When Lu3ScC2F4 (space group Cm) is calculated with DFT (PBEsol) (remark: doubtful), the relative permittivity εr (electronic contribution, averaged over directions) is 6.537 and the static refractive index n(0) averaged over directions is 2.557.

We ran DFT (PBEsol) on Li3Te (space group No. 221) and found that its electron-phonon mass enhancement parameter λ is 0.164 and its electron mean free path at 300 K is 19.05 nm.

When VWS2Se2 (space group Cm) (on the lattice of MoWS2Se2) is calculated with HSE06 hybrid DFT, the DOS within ~0.2 eV of EF is 0.340 states/eV per atom.

We ran optPBE-vdW on RhGe2 (space group No. 58) and found that its E_f is -0.27 eV/atom.

When SnO2 (tin dioxide) (space group No. 9) is calculated with MACE-MPA-0+D3(BJ) (machine-learned potential), the E_f is -1.48 eV/atom. Measurements on SnO2 (cassiterite, P42/mnm) find a formation enthalpy of -577.63 kJ/mol (298 K).

When NiIr2La2 (space group No. 71) is calculated with SCAN, the DOS within ~0.2 eV of EF is 0.457 states/eV per atom.

We ran optPBE-vdW on Se2S (space group No. 5) (remark: doubtful: it relaxed to a cell whose proportions differ from the given one's by over 8%) and found that its softest optical mode frequency at q = 0 (negative if unstable) is 104.9 1/cm.

We ran HSE06 hybrid DFT on BaPt2P4 (space group Immm) and found that its softest optical mode frequency at q = 0 (negative if unstable) is 58.11 1/cm.